DFT results

* Zn₂Ge₃O₈ (P4₃32), neutral point defect V_O, Wyckoff 24e, x = 0.1, y = 0.14, z = 0.4, oxygen-rich growth conditions: r²SCAN energy of formation 4.3 eV